DFT results

Formula  Symmetry  Case  Theory  Remark  Result
monoclinic Ga2Se3  -  uniaxially strained by +1% along [010]  HSE06  -  largest Ga–ligand distance in the first coordination shell 2.473 angstrom; average Poisson strain -0.189 %
PtWGe  Pnma  -  r2SCAN  -  calculated band gap 0.00 eV
MoCr2Ge  Ama2  at 6 GPa  r2SCAN  -  electronic DOS in a window of about ±0.2 eV centered on the Fermi energy 0.646 states/eV per atom
Sc2GeSe  Fmmm  -  SOGGA  -  calculated band gap 0.00 eV
PtCoY2  P4/mmm  -  r2SCAN  -  c12 59.38 GPa; c13 56.74 GPa; c33 165.9 GPa; c44 44.07 GPa; highest spin moment of any atom 1.473 Bohr magnetons; VRH Poisson's ratio 0.279
C6H2F4O2  P21/c  at 1.5 GPa  rVV10  -  average volume per atom 9.7 Å^3/atom
C7H5Br2NO2  P-1  under 2 GPa  r2SCAN+D3(BJ)  doubtful  conduction-band effective mass 4.84 mₑ
enargite-type Cu3PSe4  -  uniaxial strain ∥ [100]: +3%, transverse dimensions constant  PBEsol  -  E_strain 5.700 meV atom⁻¹; uniaxial normal stress (compression negative) 3.097 GPa
Zn2Pt5Nb  I4/mmm  -  PBEsol+DMFT  -  calculated band gap 0.00 eV
ordered YAuSi0.25Ge0.75  Cm  +2.4% biaxial strain parallel to (010)  r2SCAN  -  largest Si–ligand distance in the first coordination shell 2.531 angstrom; strain perpendicular to the (010) plane -1.924 %
AuZr3  P4/mmm  -  PET-OMAD-S (machine-learned potential)  -  E_f -0.30 eV per atom
ordered SnSe0.5Te0.5  Pmn21  uniaxially strained by +1.6% along [100]  GW (G₀W₀@HSE06)  -  calculated band gap 0.83 eV